Calculated properties

C12H8N2O7S (space group Cc, No. 9) by r²SCAN+rVV10 => electron effective mass 9.80 m_e
PbMoP2O8 (space group C2/c, No. 15) by r²SCAN+U => electron effective mass 11.00 m_e
BaMnIrO6 (space group P312) by r²SCAN+U => electron effective mass 6.50 m_e
C38H32F2N2Si2 (space group P-1, No. 2) by r²SCAN+rVV10 => electron effective mass 3.40 m_e
Cs2Mo3O10 (cesium molybdenum oxide) (space group C2/c, No. 15) by DFT (r2SCAN) => electron effective mass 8.50 m_e
KSr2BiF8 (potassium strontium bismuth fluoride) (space group I4/mmm, No. 139) by DFT (r2SCAN) => electron effective mass 2.20 m_e
K3Y2ScO6 (potassium yttrium scandium oxide) (space group C2/m, No. 12) by DFT (r2SCAN) => electron effective mass 0.76 m_e
C14H6CrO6S (space group P-1, No. 2) by r²SCAN+rVV10 => electron effective mass 9.80 m_e
RbPaNpO6 (rubidium protactinium neptunium oxide) (space group Imma, No. 74) by DFT (r2SCAN) => electron effective mass 4.40 m_e
InCrAsO6 (space group P42nm, No. 102) by r²SCAN+U => electron effective mass 6.80 m_e
C6H9NO4 (space group P212121, No. 19) by r²SCAN+rVV10 => electron effective mass 4.00 m_e
CsHoBeS3 (cesium holmium beryllium sulfide) (space group Cmcm, No. 63) by r²SCAN+rVV10 => electron effective mass 0.61 m_e
CsRu(SO4)2 (space group R-3, No. 148) by DFT (r2SCAN) => electron effective mass 40.00 m_e
Pa(HPO3)2 (space group P-3m1, No. 164) by r²SCAN+rVV10 => electron effective mass 5.40 m_e
K4VBr6 (potassium vanadium bromide) (space group R-3c, No. 167) by r²SCAN+U+rVV10 => electron effective mass 9.10 m_e
Zn3MnSe4 (space group P-43m) by DFT (r2SCAN) => electron effective mass 0.19 m_e